DFT results

Calculations on a pair made of a vacant tellurium site and the hydrogen interstitial (Va_Te–H_i) in zinc-blende cadmium telluride (charge +1, C2v symmetry, atom: the defect's H, with 2 Cd as neighbours) with r²SCAN yield a highest single-atom vibrational wavenumber with all other atoms frozen of 1102 cm-1, a ν̃_E (intermediate-stiffness axis, all other atoms fixed) of 657 cm-1 and a ν̃_E (softest axis, all other atoms fixed) of 507 cm-1.

With RPBE at r2SCAN's lattice, we obtain for a pair made of carbon-site sulfur and a vacant carbon site (S_C–Va_C) in 4H-silicon carbide (4H polytype, charge 0, C1 symmetry, atom: the defect's S, with 4 Si as neighbours) (remark: the structure may be metastable in r2SCAN) a highest single-atom vibrational wavenumber with all other atoms frozen of 412 cm-1.

Calculations on a pair made of aluminum-site boron and aluminum-site hafnium (B_Al–Hf_Al) in 2H-aluminum nitride (charge +1, C1 symmetry, atom: the defect's B, with 4 N as neighbours) with r²SCAN yield a highest single-atom vibrational wavenumber with all other atoms frozen of 650 cm-1, a ν̃_E (intermediate-stiffness axis, all other atoms fixed) of 615 cm-1 and a ν̃_E (softest axis, all other atoms fixed) of 577 cm-1.

Calculations on N on As's site next to Si on As's site in zinc-blende GaAs in F-43m (charge -1, Cs symmetry, atom: the defect's Si, with 4 Ga as neighbours) with r²SCAN yield a highest single-atom vibrational wavenumber with all other atoms frozen of 357 cm-1, a ν̃_E (intermediate-stiffness axis, all other atoms fixed) of 342 cm-1 and a ν̃_E (softest axis, all other atoms fixed) of 335 cm-1.

With RPBE at r2SCAN's lattice, we obtain for Al on C's site next to N on C's site in C in Fd-3m (charge -1, Cs symmetry, atom: the defect's N, with 2 C and 1 Al as neighbours) a highest single-atom vibrational wavenumber with all other atoms frozen of 1032 cm-1.